Calculated properties

Within DD-r2SCANH, Nd3BeAlS7 (P6_3) (remark: 4f levels left out) is found to have a calculated band gap of 4.15 eV.